Calculated properties

## aluminate sodalite Al6Cd4O12Te
r2SCAN results
valence-band separation E_v1 − E_v2: 0.00 eV